DFT results

With optB88-vdW//rev-vdW-DF2, we obtain for the reaction Hf(NH3)I3* → Hf(NH2)(HI)I2* on Hf/N-terminated HfN(100) (remark: this method puts whole depositions too far uphill; the program warned about an electronic state) a reaction energy with each species adsorbed separately of 0.84 eV. Calculations on the gas-phase dissociation GaF3(OMe2)⁺ (in loosely held pieces) → GaF2(OMe2) + F⁺ with ωB97M-V//ωB97X-D3(BJ) (remark: not checked against measurements) yield a D(0 K) of 12.29 eV.